DFT results

Crystal & Symmetry & Case & Theory & Remark & Result \\
\hline
ZnSb2 & P43212 & (001) surface, 10.5 Å film & DFT (LDA) & - & ionization potential (IP) 4.6 eV \\
Mo$_2$WReNb$_8$ & C2/m, No. 12 & - & v2-sregTM & - & average DOS within approximately ±0.4 eV of the Fermi level 0.785 states/eV per atom \\
Ir$_2$Mg$_2$Si & P4/mbm, No. 127 & (100) slab, 12.2 Å film & DFT (r2SCAN) & - & work function Φ 4.0 eV \\
palladium(IV) fluoride & Cmce, No. 64 & - & MS1 & doubtful: it includes the strain energy of another functional's geometry & enthalpy of formation -1.2 eV per atom \\
Bi$_5$Sn$_2$Ba$_4$ & P2/m, No. 10 & - & SG4 & - & average DOS within approximately ±0.4 eV of the Fermi level 0.503 states/eV per atom \\
Fe$_2$La & Fd$\bar{3}$m, No. 227 & $\mathrm{O_{i}}^{0}$, 24-atom cell & DFT (r2SCAN) & - & average DOS within approximately ±0.4 eV of the Fermi level 0.820 states/eV per atom; spin polarization near the Fermi level -37.58 %; largest local magnetic moment (spin contribution) 2.422 μB \\
Ga$_2$CrNb$_6$ & P31m, No. 157 & $\mathrm{Ge_{Ga}}$, 1 in 6 & DFT (r2SCAN) & - & average DOS within approximately ±0.4 eV of the Fermi level 0.758 states/eV per atom \\
InPd$_2$Th$_2$ & P4/mbm, No. 127 & (100) slab, 7.8 Å film & BEEF-vdW & - & calculated VBM–CBM gap 0.0 eV \\